formula	symmetry	theory	result
YRh6Zn5	Immm	r²SCAN	resistivity times mean free path along worst axis 15.9 ×10⁻¹⁶ Ω m²
VIrGa	Cmcm	r²SCAN	formation energy -0.51 eV per atom